According to r2SCAN, Sr2YCu3O6 in P4/mmm, #123 has a hole effective mass in the ab plane of 0.44 mₑ.